DFT results

Compound  Space group  Functional  Remark  ΔH_f [eV/atom]
S3 Se3 V1 Zr2  P3m1  rVV10  -  -1.26
Pb2GeO4  P1  r2SCAN  doubtful: it includes the strain energy of another functional's geometry  -1.30
Mg3 S1 Se1 Te1  Imm2  PBEsol  -  -1.13
Hg2 S1 Se1  I-42d  r2SCAN+D3(BJ)  -  -0.25
Ca1 S3 Sr2  P-3m1  WC  -  -2.41
Bi2 S1 Sb2 Se1 Te4  P2/m  rVV10  -  -0.25
S4 Sn1 V1  R3m  rVV10  -  -0.50
Au2 S4 Si1 Zn1  I-4  PBEsol  -  -0.36
Ag1 Sc1 Zn2  Fm-3m  LDA  -  -0.34
Pb3CdSnTe5  R3m  PET-OMAD-S (machine-learned potential)  -  -0.33
Sc1 Sn4 Y2 Zr1  Cm  PBEsol  -  -0.71
LaLuFe2O6  R32  PBEsol  doubtful  -2.40